Computed values

- B1 lead monotelluride(001) surface, 16.1 Å film: DFT (PBEsol) mean NN distance 3.106 Å, slab thickness d between the centres of the outermost atoms 12.85 Å, min. internuclear distance 3.042 Å
- orthorhombic lithium metatantalate(010) surface (Cmcm, No. 63), 15.0 Å film: PW91 theoretical electronic band gap 0.0 eV; vs measured: bulk LiTaO3 (R3c): band gap = 4.8 eV
- tetragonal F2HSc (P4/mmm, No. 123), neutral interstitial Cu (Cu_{i}), 32-atom cell, from the pure elements: DFT (PBE) ΔEf 2.1 eV
- CdZnSSe (R3m), (11-20) surface, 8.0 Å film: r2SCAN meta-GGA surface formation energy 0.3 J m-2
- tetragonal Ba2CuO4Sc (P4/mmm, No. 123), neutral Cu vacancy (V_{Cu}), 32-atom cell: DFT (PBE) M_tot per cell 0.956 Bohr magnetons, largest on-site spin moment 0.182 Bohr magnetons
- tetragonal Be3MgO4 (I-42m, No. 121): HSE06 hybrid DFT theoretical width of the largest electronic gap close to EF 7.715 eV, theoretical energy gap between occupied and unoccupied states 7.715 eV
- GeAsSe (Pnna), sheet, 2 layers: HSE06 hybrid DFT electron affinity (EA) 3.7 eV
- Ca4P2O (I4/mmm), (100) surface, 9.0 Å film: PBE+D3(BJ) theoretical electronic band gap 1.0 eV
- orthorhombic N5NbTi4 (Immm, No. 71): DFT (PBEsol) cell volume per atom 10 Å³ per atom
- trigonal ordered Si0.5Ge0.5(11-20) surface (P3m1, No. 156), 7.9 Å film, hydrogen-capped: HSE06 hybrid DFT theoretical electronic band gap 1.9 eV; vs measured: Si0.5Ge0.5 (alloy, amorphous): optical gap = 1.43 eV (film, hydrogenated a-Si,Ge:H, about 50 at.% Ge, magnetron sputtered, Tauc plot)
- trigonal CaGaGeH(11-20) surface (P3m1, No. 156), 8.3 Å film: LAK valence band maximum below the vacuum level 4.3 eV
- tetragonal magnesium silver antimonide (I-4m2, No. 119), neutral interstitial H (H_{i}), under +1.2% of biaxial strain in the (001) plane, 24-atom cell, from the pure elements: TPSS (remark: doubtful: it includes the strain energy of another functional's geometry) ΔEf 1.3 eV
- tetragonal CsLiO4Te(100) surface (I-4, No. 82), 9.1 Å film: PET-MAD-S 1.6+D3(BJ) (machine-learned potential) surface formation energy 0.4 J m-2
- orthorhombic Bi2La(110) surface (Cmce, No. 64), 9.2 Å film: r2SCAN meta-GGA (remark: doubtful: it includes the strain energy of another functional's geometry) surface formation energy 0.8 J m-2
- tetragonal gallium orthotantalate(110) surface (I41/amd, No. 141), 4.5 Å film: optB88-vdW (remark: doubtful: it includes the strain energy of another functional's geometry) surface formation energy 1.0 J m-2
- orthorhombic ordered Mg0.25Cd0.75O(010) surface (Amm2, No. 38), 8.7 Å film: DFT (PBEsol) (remark: doubtful: the gap is so narrow that the bands may be crossed or inverted) theoretical electronic band gap 0.0 eV
- monoclinic GaIn5SSe5 (Cm, No. 8): PBE+D3(BJ) unit-cell parameter a 16.62 Å, b lattice parameter 3.953 Å, lattice parameter c 12.25 Å, mass per unit volume 5.318 g/cm3, mean NN distance 2.579 Å, interaxial angle β in the conventional cell 123.8 °
- monoclinic CdMnSe2 (Cm, No. 8), S substituting for Se (S_{Se}) (next to 3 Cd and 1 Mn), 1 in 16: DFT (PBEsol) energy of substitution -0.3 eV
- monoclinic ordered W0.75Mo0.25Si2 (P2/m, No. 10), Mn substituting for W (Mn_{W}) (site 1 of 2), 1 in 6: DFT (PBEsol) unit-cell parameter a 4.492 Å, b lattice parameter 4.505 Å, lattice parameter c 7.800 Å, average distance from the dopant site to its 10 nearest neighbors 2.557 Å, change in cell volume per atom -1.532 %
- omega-phase zirconium(0001) surface, 5.2 Å film: r2SCAN meta-GGA (remark: doubtful: it includes the strain energy of another functional's geometry) surface formation energy 2.2 J m-2; vs measured: Zr (α (hcp), P63/mmc): mean surface energy = 1.9 J/m²
- Ca2VN3 (C2/c): PBE0 theoretical electronic band gap 3.5 eV
- akimotoite (MgSiO3) (R-3), (0001) surface, 9.1 Å film: PBE+D3(BJ) (remark: doubtful: it includes the strain energy of another functional's geometry) surface formation energy 1.5 J m-2
- C (R-3): DFT (PBE) theoretical minimum direct band gap 4.810 eV; vs measured: C (diamond, Fd-3m): smallest direct gap = 7.3 eV (298 K)
- tetragonal Ta2W (P4/mmm, No. 123), neutral Ta vacancy (V_{Ta}) (next to 8 W), 24-atom cell, W-rich: r2SCAN meta-GGA ΔEf 5.2 eV